Computed values

HSE06 gives trigonal Cd$_{3}$BeMg$_{2}$Se$_{6}$ (space group P3m1) a lattice constant a of 4.180 Å, a lattice constant c of 20.70 Å, a density of 4.604 g/cm³ and a mean distance to the nearest neighbour of 2.522 Å.

MACE-MPA-0 (machine-learned potential) predicts that Cr2Ta2C3 (space group C2/m) has a shear modulus (Hill average) of 129.1 GPa, a Young's modulus (Hill average) of 331.7 GPa, a Poisson's ratio (Hill average) of 0.284, a longitudinal speed of sound in a polycrystal of 6.166 km/s, a transverse speed of sound in a polycrystal of 3.386 km/s and an elastic Debye temperature of 512.1 K.

LAK gives Ag2CaBr4 (space group C2/m) (remark: doubtful: it includes the strain energy of another functional's geometry) a formation energy of -1.44 eV per atom.

HSE06 gives trigonal Ni$_{3}$Zr$_{2}$Si$_{4}$ (space group P$\bar{3}$m1) a calculated band gap of 0.00 eV.

HSE12 gives rhombohedral CuCo$_{3}$W$_{2}$ (space group R$\bar{3}$m) a bulk modulus of 236 GPa.

PBEsol gives tetragonal ordered TiCuGe$_{0.5}$Si$_{0.5}$Sb (space group P$\bar{4}$m2) a density of states within about 0.2 eV of the Fermi level of 0.340 states/eV per atom, a shear modulus (Hill average) of 50.99 GPa, a Young's modulus (Hill average) of 132.9 GPa, an elastic constant C11 of 183.2 GPa, an elastic constant C12 of 99.19 GPa and an elastic constant C13 of 90.49 GPa.

PBEsol0 gives orthorhombic ordered Sc$_{0.375}$Ga$_{0.25}$Al$_{0.375}$N (space group Cmm2) a calculated band gap of 4.51 eV.

PET-OMat-S (machine-learned potential) predicts that orthorhombic RhNb$_{2}$ (space group Fmmm) has a lowest optical phonon at the zone centre (negative if imaginary) of 94.93 cm⁻¹.

r2SCAN predicts that tetragonal Hf$_{3}$Ba$_{4}$S$_{10}$ (space group I4/mmm) (+3.6% shear strain between [100] and [001]) has an energy relative to the unstrained cell of 3.022 meV/atom and a shear stress of 1.035 GPa.

PBEsol gives trigonal Bi$_{2}$Ti$_{3}$ScP$_{2}$ (space group P3m1) a calculated band gap of 0.00 eV.

r2SCAN predicts that monoclinic La$_{3}$NOS$_{2}$ (space group C2/m) (remark: doubtful) has a hole mass (harmonic mean over directions) of 3.293 m_e.

PBEsol predicts that rhombohedral ordered Sn$_{0.4}$Ge$_{0.6}$S$_{0.2}$Se$_{0.8}$ (space group R3m) (+2.4% biaxial strain in the (10-10) plane, other dimensions held) has a calculated band gap of 0.16 eV.

HSE06+D3(BJ) gives triclinic C$_{18}$H$_{18}$Cl$_{2}$N$_{2}$O$_{2}$ (space group P$\bar{1}$) (-3% biaxial strain in the (010) plane, other dimensions held) a calculated smallest direct gap of 3.775 eV and a hole mass (harmonic mean over directions) of 2.482 m_e.

MACE-MPA-0 (machine-learned potential) gives orthorhombic NbBi$_{3}$O$_{7}$ (space group C222$_{1}$) (remark: without LO-TO splitting) a highest zone-center phonon frequency of 773 cm⁻¹.

vdW-DF-cx predicts that cubic PdFe (space group Pm$\bar{3}$m) (remark: not the ground state) has a density of states within about 0.2 eV of the Fermi level of 1.479 states/eV per atom, a mean Fermi velocity of 2.770 10⁵ m/s, a spin polarisation near the Fermi level of -84.68 %, an elastic constant C11 of 126.7 GPa, an elastic constant C12 of 204.1 GPa and an elastic constant C44 of 80.47 GPa.

SevenNet-l3i5 (machine-learned potential) gives monoclinic SnCoTe (space group P2$_{1}$/c) a shear modulus (Hill average) of 30.25 GPa, a Young's modulus (Hill average) of 80.88 GPa, a Poisson's ratio (Hill average) of 0.337, a longitudinal speed of sound in a polycrystal of 3.890 km/s, a transverse speed of sound in a polycrystal of 1.929 km/s and an elastic Debye temperature of 234.4 K.

PET-MAD-S 1.6 (machine-learned potential) gives Al7As3Sb4 (space group R3) a lowest optical phonon at the zone centre (negative if imaginary) of 76.74 cm⁻¹.

GFN1-xTB (tight binding) predicts that orthorhombic InB$_{3}$N$_{3}$P (space group Amm2) (at 6 GPa) has a density of states within about 0.2 eV of the Fermi level of 0.268 states/eV per atom.

PBEsol predicts that cubic SnTi$_{3}$O (space group Pm$\bar{3}$m) has a volume of 14.4 Å³ per atom.

PET-OMat-S (machine-learned potential) gives stannite MnCu$_{2}$GeSe$_{4}$ a formation energy of -0.30 eV per atom.

OFR2 gives orthorhombic Zn$_{3}$IrTi$_{4}$ (space group Pmmm) a calculated band gap of 0.00 eV.

HSE06 gives PbTi2SnO6 (space group Amm2) (-1.5% uniaxial strain along [100]) a longest distance from Pb to its first shell of neighbours of 2.698 Å and a mean transverse strain of 0.785 %.

r2SCAN+rVV10 gives orthorhombic ordered W$_{0.25}$Mo$_{0.75}$S$_{0.5}$Te$_{1.5}$ (space group Imm2) (+1.5% biaxial strain in the (010) plane) a mean electron effective mass of 0.59 electron masses.

r2SCAN gives cubic Li$_{7}$Pt (space group Fm$\bar{3}$m) a volume of 15.5 Å³ per atom.